[r2SCAN] tetragonal Mg2HfZr7Zn2 in I4mm, tetragonal, under uniaxial strain of +3% in the [001] direction: lowest q = 0 optical phonon frequency ν_opt (minus sign if imaginary) = 73.41 1/cm
[HSEsol] orthorhombic SnGe in Pmna, orthorhombic, under uniaxial strain of +2% in the [010] direction: E(ε) − E(0) = 2.966 meV per atom, σ (uniaxial, tension positive) = 1.743 GPa
[r²SCAN+D3(BJ)] orthorhombic PtF2Br2 in Cmmm, orthorhombic: lowest q = 0 optical phonon frequency ν_opt (minus sign if imaginary) = 87.06 1/cm
[CAM-B3LYP+SOC] orthorhombic Al3GaSb2Bi2 in Fmm2, orthorhombic, under uniaxial strain of -2% in the [010] direction: volume per atom = 30.1 Å^3/atom